Calculated properties

1. Cd2Sr5Sb5F [Cmcm], (001) slab, outermost layer a half layer of Sb, subsurface Sr2SbF: r2SCAN+rVV10 electron work function 4.16 eV
2. MnFe14Ga [Cmmm], (110) surface, ending in 4 Fe over MnFe3: r²SCAN electron work function 4.01 eV
3. fluorite-type Ga2Pt [Fm-3m], (100) slab, outermost layer a half layer of Ga, subsurface Pt: r²SCAN electron work function 4.12 eV
4. CaCu5-type Ni5La, (10-11) slab, outermost layer a half layer of Ni, subsurface LaNi2: r²SCAN electron work function 3.41 eV [expt.: Ni5La (phase not stated): work function = 3.47 eV (1200 to 1450 K, thermionic, at maximum emission current, thermionic emission)]
5. Ru2VGa [Fm-3m], (100) surface, ending in 2 Ru over VGa: r²SCAN electron work function 4.07 eV
6. half-Heusler NiScSb [F-43m], (100) slab, outermost layer ScSb, subsurface Ni: r²SCAN electron work function 3.41 eV
7. α-MoB, (103) slab, outermost layer Mo, subsurface Mo and B: r²SCAN electron work function 4.36 eV
8. ordered Hf0.25Zr0.75N [R-3m], (10-11) slab, outermost layer a half layer of N, subsurface Zr, N, Zr, N and Hf: r²SCAN electron work function 4.02 eV
9. Nb2CS MAX phase [P6_3/mmc], (10-10) slab, outermost layer S (out of Nb2S), subsurface 2 Nb (out of Nb2S) and 2 C: r²SCAN electron work function 4.08 eV
10. AlTa2TiC2 [P6_3/mmc], (10-11) slab, outermost layer Al (out of AlC), subsurface Ta, Ta, C (out of AlC), Ti, C, AlC and Ta: r²SCAN electron work function 4.19 eV
11. Y2B5 [P21/c], (001) surface, ending in half a plane of Y over B, Y, B, B, 2 B, 2 B, B, B, Y, B and 2 Y: r²SCAN electron work function 2.74 eV
12. Al3NiZr2 [R-3m], (10-11) slab, outermost layer NiAl2, subsurface Zr: r²SCAN electron work function 4.59 eV
13. BiPb3Pt [P4_2/mnm], (100) slab, outermost layer Pb, subsurface Bi and Pb: r2SCAN+rVV10 electron work function 3.93 eV
14. In4Pt4Ba3 [Immm], (001) slab, outermost layer Ba, subsurface 2 In: r²SCAN electron work function 2.39 eV
15. NiNb4P [P4/mcc], (100) slab, outermost layer Nb, subsurface Nb and Ni: r²SCAN electron work function 3.62 eV
16. NbTi5C5 [C2/m], (20-1) slab, outermost layer Ti, subsurface NbC3: r²SCAN electron work function 3.80 eV
17. Sc3Hf2Si4 [P41212], (001) surface, ending in half a plane of Sc over Sc and Si: r²SCAN electron work function 3.57 eV
18. L10-ordered IrMn, (100) slab, outermost layer a half layer of Mn, subsurface Ir: r²SCAN electron work function 4.37 eV
19. Sr3Ru4Ga4 [I-43m], (110) surface, ending in Ga over 2 Sr: r²SCAN electron work function 3.28 eV
20. marcasite-type CrSb2, (110) slab, outermost layer Sb, subsurface Sb and 2 Cr: r²SCAN electron work function 4.65 eV
21. Sc2AuGa2 [P4/mbm], (100) surface, ending in half a plane of Au over Ga: r²SCAN electron work function 4.21 eV
22. VSrN2 [P2_1/c], (110) slab, outermost layer a half layer of V2N4, subsurface SrV: r²SCAN electron work function 3.03 eV
23. Rh2MgSc3 [P4/mmm], (100) slab, outermost layer a half layer of Sc, subsurface MgRh2: r²SCAN electron work function 2.76 eV
24. Zn5Dy [P6/mmm], (10-11) slab, outermost layer Zn, subsurface DyZn2: r²SCAN electron work function 4.20 eV
25. InPt2Ce2 [P4/mbm], (201) slab, outermost layer Pt, subsurface Ce: r²SCAN electron work function 3.12 eV
26. PtFe4 [I4/m], (110) slab, outermost layer Pt, subsurface Fe: r²SCAN electron work function 4.68 eV
27. VFe [Pm-3m], (110) surface, ending in VFe over VFe: r²SCAN electron work function 4.56 eV
28. ZnMn2Te4 [Fd-3m], (110) surface, ending in Te over Mn: r2SCAN+rVV10 electron work function 5.12 eV
29. Cu2Cr3TaS8 [R-3m], (10-11) surface, ending in Cr over Cu: r²SCAN electron work function 3.48 eV
30. AlGd2Ge2 [C2/c], (100) slab, outermost layer Gd, subsurface Ge: r²SCAN electron work function 3.35 eV
31. Zr2PdSb3 [P-4m2], (100) surface, ending in ZrSb2 over ZrPdSb: r²SCAN electron work function 4.29 eV
32. Bi2Sc2Ba2S [I4/mmm], (101) slab, outermost layer ScS, subsurface Ba: r2SCAN+rVV10 electron work function 2.59 eV